Simulation summary

When BaSnO3 (perovskite) ((111) film at +2% biaxial strain, space group R-3c, pseudocubic axes a ≤ b ≤ c) is calculated with DFT (PBEsol) (remark: the same calculation in r2SCAN+rVV10 missed its lab check; functionals give different space groups; the gap is narrow, which makes responses unsure; r2SCAN+rVV10 missed a lab check of how strain shifts anatase's soft mode), the soft-mode share of the ionic permittivity along a is 0.19, the soft-mode share of the ionic permittivity along b is 0.19 and the soft-mode share of the ionic permittivity along c is 0.26.